First-principles data

formula & space group & case & observed & theory & calculated E_gap [eV] \\
\hline
BeZnSe2 & Cm & - & - & evGW@r2SCAN & 3.8 \\
In2O3 & C2/m, #12 & - & In2O3 (bixbyite): band gap 2.9 eV (direct, dipole-forbidden) & PBEsol & 0.5 \\
B2 TiNi & Pm-3m, #221 & - & band gap 0 eV (austenite, metallic, no gap) & GW (G0W0@PBEsol) & 0.0 \\
Rb2Si2Se5 & C2/c, #15 & ε_biax = -2.4% in the (001) plane & - & HSE06 & 3.5 \\
SnH3Cl & Cmc21, #36 & - & - & HSE12 & 6.1 \\
NiInSn & R3m, #160 & - & - & r2SCAN & 0.0 \\
ordered In0.4Ga0.2Al0.4N & I-4m2, #119 & - & - & r2SCAN & 1.4 \\
Co2Ir3NiAl6 & Pm, #6 & - & - & PBEsol+DMFT & 0.0 \\
KHgPS4 & I-4, #82 & - & - & r2SCAN & 2.5 \\
NiAgCu2Al6 & P3m1 & - & - & HSE06 & 0.0 \\
RaSrSTe & Cm, #8 & - & - & r2SCAN & 2.1 \\
CeCoAs2 & P4/nmm, #129 & in the CePdAs2 lattice & - & r2SCAN & 0.0 \\